Calculated properties

crystal & space group & case & functional & remark & result \\
\hline
gaseous NbMe2 & - & name: dimethylniobium & ωB97X-D3(BJ) & - & stockholder (Hirshfeld) charge on Nb 0.47 e; Hirshfeld fragment charge per coordinated methyl group -0.23 e; Hirshfeld spin population on the Nb atom 2.88; Hirshfeld spin density on each methyl ligand 0.06 \\
gas-phase reaction Co(MeCp)2 + HF → Co(MeCp)F + MeCpH & - & - & PBE0-D3(BJ) & not checked against measurements; a ground state's spin is unsure; the products need a change of spin; the barrier from the reactants' complex may be much higher & Δ‡H (one step, 298 K, from separated reactants) 74.0 kJ/mol; entropy change from separated reactants to the transition state of one step (298 K, 1 bar) -129 J/(mol K) \\
F loss from adsorbed Mo(NH3)F5 to give Mo(NH3)F4* and F* on β-Mo2N(001) with Mo/N termination & - & - & RPBE//rev-vdW-DF2 & - & reaction barrier measured from the adsorbed reactant 0.02 eV \\
V3B2 & P4/mbm & averaged over orientations, single crystal with fully diffuse surfaces & PBEsol + a Boltzmann size-effect model & not checked against measurements; its bulk resistivity comes from a calculation that missed its lab check & square-wire resistivity at 295 K and 5 nm linewidth 37.3 micro-ohm cm; square-wire resistivity at 295 K and 10 nm linewidth 23.3 micro-ohm cm; square-wire resistivity at 295 K and 20 nm linewidth 16.2 micro-ohm cm; square-wire resistivity at 295 K and 50 nm linewidth 12.0 micro-ohm cm \\
antipolar Pbca-HfO2 with 18.8% of the host cations replaced by lanthanum and 4.69% of the oxygen sites left vacant to compensate & - & unstressed, disorder represented by a single Hf26La6O61 quasirandom cell & DFT (PBEsol) & not checked against measurements; the polar phase is strongly distorted; the antipolar phase is strongly distorted & energy referenced to the polar Pca21 structure -22.6 meV per formula unit \\
β-Si3N4(0001) with 6.0 OH and 6.0 NH per nm² & - & reaction Mo(C6H6)2 → Mo(C6H6)* + C6H6, 1.50 nm² cell & optB88-vdW//r2SCAN+rVV10 & r2SCAN+rVV10 missed its lab check on barriers; a lower path may exist; a structure isn't fully relaxed; from a constrained structure, not a true saddle; the slab has a lower form & ΔETS (vs. separated reactants) 1.97 eV \\
the reaction Al(CH3)3I* → Al(CH3)3* + I* on Al/Sc-terminated Al3Sc(111) & - & - & rev-vdW-DF2 & this method puts whole depositions too far uphill; an adsorbate has partly split & reaction energy E_rxn, non-interacting separate adsorbates -0.38 eV \\
the aqueous cleavage of the Si-N bond of Si(NH2)3-N(SiH3)2 (a cluster model of silicon nitride) by acid hydrolysis with H3O⁺ & - & 3 further explicit waters, etchant at 1 mol/L, associative path & r2SCAN-D4/SMD//B3LYP-D4 & this method missed its lab check; in ωB97M-V/SMD it lies below a neighboring minimum, so is no barrier from that side & ΔG(isolated reactants → H-transfer TS4) at 25 °C -35.4 kJ/mol \\
single Al adatom on free-standing pristine graphene under 6% biaxial tensile strain & - & - & HSE06+rVV10 on r2SCAN+rVV10 geometries & not checked against measurements & ΔE‡ for passage through the sheet, relative to the landing site 5.63 eV \\
Mo(110) (clean surface) & - & surface Mo atom (bonded to 10 Mo, and to N of the adsorbate; 0.1 Å above the adsorbate-free surface's top heavy atom; one of 4 alike) beside the adsorbed product of the step Ti(NMe2)4 → Ti(NMe2)3* + NMe2*, at a coverage of 0.89/nm² & r2SCAN on r2SCAN+rVV10 geometries & the product may have lower forms & atoms-in-molecules (AIM) charge on Mo in the ground state 0.20 e; final-state Bader charge of Mo, including the core-hole charge -0.26 e; max–min spread in initial-state Mo 3d5/2 chemical shifts among like atoms 0.06 eV \\
amorphous Al2O3 with 7.2 OH per nm², carrying the product of O-H* + Ru(tmm)(CO)3 → O-Ru(CO)3(tmm·H)* & - & reaction Ru(CO)3(tmm·H)* + H2 → Ru(CO)2(tmm·H)(H2)* + CO, 1.11 nm² cell & ωB97M-V//r2SCAN+rVV10 & not checked against measurements; a higher saddle may lie on the way; a lower path may exist; one patch of a glass that a learned potential made; the ligand could probably leave far faster unaided; the precursor's own reaction is doubtful; the saddle covers only part of the step; the saddle may be that of another motion; the slab has a lower form & barrier height measured from the adsorbed state 1.26 eV; ΔETS (vs. separated reactants) 1.13 eV \\
pentatitanium trisilicide & P63/mcm & point defect Ti(i) & RPBE & not checked against measurements; its lowest form is Ti on Si's site plus Si interstitial; uses lower magnetic states in which it wasn't relaxed & E_f,eff (300 °C, stoichiometric composition) 2.50 eV; binding energy Eb for Ti on Si's site and Si interstitial (positive means attraction) 0.43 eV \\
[Ni(NH2OH)2(H2O)4]2+ in water & - & octahedral, triplet, ligand bound by 2 amine N, protonated at O on N ×2; ligand, in any protonation state: hydroxylamine & B3LYP-D4/C-PCM with 12 explicit outer waters & - & average Ni–N(amine) bond length 2.097 Å; d_avg(Ni–OH₂) 2.119 Å; H-bond count with outer waters (solute as donor) 8; total number of HBs accepted from the outer solvating waters 3 \\
adsorbed NbBr5 + adsorbed H → adsorbed NbBr4 + adsorbed HBr on Si-terminated NbSi2(10-12) & - & - & harmonic transition-state theory on optB88-vdW//rev-vdW-DF2 & the same calculation in rev-vdW-DF2 missed its lab check on barriers; a lower path, on which other bonds change too, may exist; probably too high; only an estimate, as no saddle converged; further bonds break past the saddle & log10 of the forward rate constant in site⁻¹ s⁻¹ at 200 °C and unit coverages -1.1; log10 of the forward rate constant in site⁻¹ s⁻¹ at 300 °C and unit coverages 1.7; log10 of the forward rate constant in site⁻¹ s⁻¹ at 400 °C and unit coverages 3.7; 300 °C reverse rate constant per site at unit coverages, log10(k/s⁻¹) 6.9 \\
Sc-substituted wurtzite AlN (41.7% cation-site substitution) & - & (0001)-oriented film at -3% epitaxial strain, biaxial, one Al28Sc20N48 special quasirandom structure, uniform switching through the hexagonal layered (h-BN-type) phase & DFT (PBEsol) & - & Ps = ΔP/2 along the c axis 121.3 μC cm⁻² \\
oxygen-deficient Sc-doped rutile TiO2 (2 Ti-site Sc and 1 O vacancy in 8 f.u.) & - & lowest-energy ordering sampled, (110) thin film, biaxial misfit strain of -2%, Imm2 structure & r2SCAN+rVV10 & not checked against measurements; for one orientation of the dopants & strain energy with respect to the stress-free structure 41.5 meV per formula unit; mean in-plane stress (positive for tension) -10.2 GPa \\